Simulation summary

Mn2GeBr6 [P-31c] / LDA (remark: doubtful: it includes the strain energy of another functional's geometry) / E_rel (reference: P-31m ordering, 67% unlike pairs) -0.061 meV per atom
ZrSn2S6 [P-31c] / r2SCAN+rVV10 (remark: doubtful: it includes the strain energy of another functional's geometry) / E_rel (reference: P-31m ordering, 67% unlike pairs) -0.859 meV per atom
Pt2PdSe6 [P-31m], P-31m site ordering, fraction of unlike pairs = 33% / optB88-vdW (remark: doubtful: it includes the strain energy of another functional's geometry) / E_rel (reference: P-31m ordering, 67% unlike pairs) 2.570 meV per atom
Ba3La6CoCu2 [P-31c] / HSEsol (remark: doubtful: it includes the strain energy of another functional's geometry) / E_rel (reference: P-31m ordering, 67% unlike pairs) -4.310 meV per atom
La6Co2Pd [P-31c] / HSE06 (remark: doubtful: it includes the strain energy of another functional's geometry) / E_rel (reference: P-31m ordering, 67% unlike pairs) -0.787 meV per atom
Pd2AuTe6 [P-31c] / HISS (remark: doubtful: it includes the strain energy of another functional's geometry) / E_rel (reference: P-31m ordering, 67% unlike pairs) 4.494 meV per atom
Li2TeCl6 [P-31m], P-31m site ordering, fraction of unlike pairs = 33% / PBEsol+D3 (remark: doubtful: it includes the strain energy of another functional's geometry) / E_rel (reference: P-31m ordering, 67% unlike pairs) 306.2 meV per atom
HfZr2Se6 [P-31c] / LDA (remark: doubtful: it includes the strain energy of another functional's geometry) / E_rel (reference: P-31m ordering, 67% unlike pairs) 0.029 meV per atom
HfTi2Te6 [P-31c] / r2SCAN (remark: doubtful: it includes the strain energy of another functional's geometry) / E_rel (reference: P-31m ordering, 67% unlike pairs) -0.252 meV per atom
Nb2MoO6 [P-31m], P-31m site ordering, fraction of unlike pairs = 33% / optB88-vdW (remark: doubtful: it includes the strain energy of another functional's geometry) / E_rel (reference: P-31m ordering, 67% unlike pairs) -81.92 meV per atom
HfTi2Se6 [P-31m], P-31m site ordering, fraction of unlike pairs = 33% / LDA (remark: doubtful: it includes the strain energy of another functional's geometry) / E_rel (reference: P-31m ordering, 67% unlike pairs) 3.475 meV per atom
TiSn2O6 [P-31m], P-31m site ordering, fraction of unlike pairs = 33% / PBEsol+U (remark: doubtful: it includes the strain energy of another functional's geometry) / E_rel (reference: P-31m ordering, 67% unlike pairs) -40.70 meV per atom